HSE12s run on monoclinic CuNiO2 (C2/m), (100) slab, 12.1 Å film (remark: doubtful) finished: largest atomic spin magnetic moment = 1.740 μ_B